DFT results

Na3C4S (#166) / a learned potential, on a structure that the potential relaxed and DFT didn't / volume after relaxation with a machine-learning interatomic potential instead of DFT 18.91 A^3/atom / energy of formation ΔEf from a machine-learned interatomic potential at the geometry optimized with that potential rather than DFT -0.419 eV/atom / energy relative to competing phases from a machine-learning potential, on a geometry optimized with the potential but not with DFT 61 meV/atom
NbCuGaAl (#47) / r²SCAN / magnetization M 0.0 Bohr magnetons per atom
Ba2InSb3Te (#8) / r²SCAN / magnetization M 0.0 Bohr magnetons per atom
Li2BeSnTe4 (101) (#121) / r2SCAN+rVV10 / ionisation energy 5.4 eV
LaY2Si6N11 (101) (#100) / r²SCAN / γ_surf 2.1 J m⁻²
MgZn2InO4 (#121) / r²SCAN / D_calc 5.29 g/cc / E_coh 4.06 eV/atom / total density of states (TDOS) at EF 0.143 per eV per atom
TlBi2 (#191) / linear response in PBEsol, with spin-orbit coupling / electron-phonon coupling constant λ including spin-orbit coupling 1.56
InGa7Se11 (P1), temperature: 300, mass of: In, mass: 10.0 / Boltzmann equation in r2SCAN+rVV10, with In's mass set to 10 / coherence fraction κC/(κP + κC) at 300 K from r2SCAN BTE calculations with one element's mass modified 6.00 % / four-phonon scattering fraction for heat-carrying modes at 300 K from the Boltzmann transport equation with r2SCAN and an altered atomic mass for one element 10.0 % / phonon mean free path at 50% cumulative lattice thermal conductivity at 300 K (BTE, r2SCAN, one element's mass changed) 68.4 nm / κph,a (300 K, r2SCAN BTE, modified mass for one atomic species) 2.77 W m⁻¹ K⁻¹ / b-axis lattice thermal conductivity at 300 K (BTE, r2SCAN) with the atomic mass of one element changed 2.34 W m⁻¹ K⁻¹ / c-axis lattice thermal conductivity at 300 K from the Boltzmann transport equation in r2SCAN with the atomic mass of one element altered 2.58 W m⁻¹ K⁻¹